Simulation summary

cobalt metal in Fm-3m, He interstitial (He_{i}), ferromagnetic, energetically preferred site, He with 4 Co neighbors | RPBE | shortest He-Co interatomic distance: 1.83 angstrom | distance from He to the nearest ideal Co lattice site: 1.54 angstrom